DFT results

When MnCdAl₂ in I4/mmm is calculated with LDA (remark: not the ground state), the lowest optical-branch frequency at the BZ center (negative for an imaginary mode) is 107.0 cm⁻¹.